Simulation summary

- stannite Cu2HgSnTe4, Ni dopant on a Hg site, 1 in 4: BEEF-vdW calculated energy gap between occupied and unoccupied states 0.000 eV
- monoclinic Si3Ge2Sn (Pm, No. 6), neutral vacancy on the Sn sublattice (next to 1 Ge and 3 Si), 24-atom cell: r2SCAN+SOC calculated energy gap between occupied and unoccupied states 0.000 eV
- rhombohedral Sb4Te3 (R-3m, No. 166): HSE calculated energy gap between occupied and unoccupied states 0.090 eV
- orthorhombic K2ZnPo2 (Ibam, No. 72), neutral vacancy on the Zn sublattice, 30-atom cell: HSE calculated energy gap between occupied and unoccupied states 1.035 eV
- tetragonal ordered Ag2S0.5Se0.5 (P4mm, No. 99), Pb dopant on an Ag site, 1 in 16: r2SCAN+rVV10 (remark: doubtful: the moment doesn't fit the electron count, so bands are partly filled on this k-mesh) calculated energy gap between occupied and unoccupied states 0.000 eV
- monoclinic Pb5SnS4Se2 (Pm, No. 6), neutral S on the Se site (next to 5 Pb and 1 Sn), 24-atom cell: r2SCAN+SOC calculated energy gap between occupied and unoccupied states 0.088 eV
- hexagonal Ba2Ag2AsSb (P-6m2, No. 187): r2SCAN0 calculated energy gap between occupied and unoccupied states 1.240 eV
- monoclinic HZn2BO4 (P21, No. 4), Fe dopant on a Zn site (site 2 of 2), 1 in 8: MGGAC calculated energy gap between occupied and unoccupied states 0.759 eV
- orthorhombic Sr2CuF6 (Cmce, No. 64): HSE calculated energy gap between occupied and unoccupied states 5.527 eV, largest on-site spin moment 0.822 μB
- monoclinic Ca5CoO6 (C2/m, No. 12), neutral Ca self-interstitial, 36-atom cell: HSE calculated energy gap between occupied and unoccupied states 2.484 eV, total spin magnetic moment of the cell 7 μB, largest on-site spin moment 2.723 μB
- tetragonal ordered In0.875Al0.125As (I-4m2, No. 119), Sn dopant on an In site (site 2 of 2), 1 in 14: WC calculated energy gap between occupied and unoccupied states 0.000 eV
- rock-salt InN (Fm-3m), F substituting for N, 1 in 16: HSE calculated energy gap between occupied and unoccupied states 0.000 eV